[PET-MAD-S 1.6+D3(BJ) (machine-learned potential)] trigonal Zn2NCl [No. 156], under biaxial strain of -1% in the (0001) plane: softest optical mode frequency at q = 0 (negative if unstable) = 77.80 cm-1